TiGePTe$_{2}$, freestanding sheet, +1% equibiaxial in-plane strain | PET-OMat-S (machine-learned potential) | lowest optical phonon at the zone centre (negative if imaginary) 10.99 cm⁻¹
PbSrTi$_{2}$O$_{6}$ [Pmm2, no. 25] | DFT-PBE | volume 13.9 Å³/atom
NbCuCo$_{2}$ [P4/mmm, no. 123] | SevenNet-0 (machine-learned potential) (remark: doubtful: it relaxed to a cell whose proportions differ from the given one's by over 8%) | bulk modulus 190 GPa
Cu$_{2}$AuCl$_{3}$ [P-3m1, no. 164] | PBE+D3 | energy of formation -0.15 eV/atom
Nb$_{2}$Mo$_{2}$CP$_{3}$ [P3m1, no. 156] | vdW-DF | density of states within about 0.2 eV of the Fermi level 0.346 states/eV per atom
SbB$_{5}$N$_{6}$ [Amm2, no. 38], lattice parameters set to AlB$_{5}$N$_{6}$ values | GFN1-xTB (tight binding) (remark: doubtful: it relaxed to a cell whose proportions differ from the given one's by over 8%) | density of states within about 0.4 eV of the Fermi level 0.335 states/eV per atom
GeBiInTe$_{4}$, freestanding sheet | DFT-r2SCAN (remark: doubtful) | ionization energy 5.30 eV
Sr$_{6}$Ru$_{2}$ZnO$_{12}$ [C2/m, no. 12], (001) plane strained biaxially by +2.25% | DFT-PBE | lattice constant a 17.05 Å | lattice constant b 5.677 Å | lattice constant c 6.899 Å | density 5.375 g/cm³ | mean distance to the nearest neighbour 2.110 Å | shortest distance from Zn to its first shell of neighbours 2.044 Å